We ran PET-OMAD-S+D3(BJ) (machine-learned potential) on Nb$_{3}$VO$_{10}$ (space group #6) (remark: doubtful: the cell and its end members may not have kept one structure) and found that its mixing enthalpy with respect to Pmmn V$_{2}$O$_{5}$ and Pmmn Nb$_{2}$O$_{5}$ is 12.07 meV/atom.